{"compound": "Mn3O4F2", "space_group": "P-1", "method": "r2SCAN+U", "volume per atom [Å³ per atom]": 10.2}
{"compound": "triclinic Mn₈O₁₃F₃", "space_group": "#1", "method": "r2SCAN+U", "magnetic polarization J [T]": 1.34, "Fermi-level spin polarization [%]": 100}